Calculated properties

r2SCAN run on ScBiS2, (010) surface slab, film thickness ca. 7 Å, Miller–Bravais indices {11-20} in the hexagonal parent, Lu substitution at the outermost Sc positions finished: electron affinity = 3.61 eV
HSE06 run on In2Ga4As5Sb (Pm), neutral missing As atom (v_As) (site 2 of 5), relative to the pure elements, supercell of 48 atoms (remark: doubtful: it includes the strain energy of another functional's geometry) finished: energy of formation = 3.06 eV
HSE06 run on Sn2Si5CGe6 (P1) finished: calculated widest band gap in the vicinity of the Fermi level = 0.909 eV, calculated highest occupied to lowest unoccupied eigenvalue gap = 0.909 eV
LDA run on MgSnO2 (Pmm2), two-dimensional crystal, 1 layer thick finished: heat of formation = -2.05 eV atom⁻¹